| Compound | Case | Theory | Remark | log10 of the reverse rate coefficient in s⁻¹ per surface site at 300 °C, for unit coverages of the reacting species |
|---|---|---|---|---|
| dissociation of adsorbed Mo((CH3)3CN)Cl2 into adsorbed MoCl2 and adsorbed (CH3)3CN on Mo(110) | - | harmonic transition-state theory on rev-vdW-DF2 | this method missed its lab check on barriers | 0.1 |
| the reaction Ru(dmbd)(CO)3* → Ru(CO)3* + dmbd* on Ru(10-11) | dmbd: 2,3-dimethylbutadiene | harmonic transition-state theory on RPBE//rev-vdW-DF2 | a ligand is bound by another atom than usual; it probably has a faster way to split; only an estimate, as no saddle converged | 5.5 |